Computed values

reaction Al(hfac)(CH3)2* → Al(hfac)(CH3)* + CH3* on Rh(100), hfac: hexafluoroacetylacetonate; harmonic transition-state theory on optB88-vdW//rev-vdW-DF2 (remark: the same calculation in rev-vdW-DF2 missed its lab check on barriers); log10 k_fwd (s⁻¹) at 200 °C 12.8; log10 k_fwd (s⁻¹) at 300 °C 12.8; log10 k_fwd (s⁻¹) at 400 °C 12.9; common logarithm of the rate constant of the back reaction in s⁻¹ per site, at 300 °C and unit coverages 5.3; log₁₀ of the surface reaction probability per collision from the gas phase at 300 °C 0.0
the reaction CH3CH* + O* → CH2CH* + OH* on Ir(100); harmonic transition-state theory on RPBE//rev-vdW-DF2; log10 of the forward rate constant in s⁻¹ at 200 °C, per site at unit coverages 3.7; log10 of the forward rate constant in s⁻¹ at 300 °C, per site at unit coverages 5.3; log10 of the forward rate constant in s⁻¹ at 400 °C, per site at unit coverages 6.4; common logarithm of the rate constant of the back reaction in s⁻¹ per site, at 300 °C and unit coverages 2.5